Q: What does r2SCAN give for Am2(CO3)2(C2O4)·2H2O (Amm2)?
A: The conduction-band effective mass along a is 3.4 m_0.

Q: What does r2SCAN give for BaHfN2 (#122)?
A: The in-plane (ab) electron effective mass is 0.96 m_0 and the electron effective mass along c is 5.9 m_0.

Q: What does r²SCAN+rVV10 give for ZnC2O4·4H2O (#152)?
A: The in-plane (ab) electron effective mass is 33 m_0 and the electron effective mass along c is 5.7 m_0.

Task: estimate the r²SCAN+rVV10 result for C13H23BrO (#4).
Answer: conduction-band effective mass along a 0.68 m_0 and electron effective mass along [010] 33 m_0

Task: estimate the r²SCAN+rVV10 result for Cs2Rb2BeSb2 (#166).
Answer: in-plane (ab) electron effective mass 0.42 m_0 and electron effective mass along c 0.29 m_0

Q: What does r²SCAN+rVV10 give for C6H10ClN3 (#15)?
A: The electron effective mass along c is 4.4 m_0 and the electron effective mass along [010] is 13 m_0.

Task: estimate the r²SCAN+rVV10 result for Fr3PaS4 (Cmmm).
Answer: electron effective mass along c 2.5 m_0 and conduction-band effective mass along a 7.1 m_0

Task: estimate the r²SCAN+U result for Rb3Li2UBr9 (#164).
Answer: in-plane (ab) electron effective mass 5.8 m_0 and electron effective mass along c 17 m_0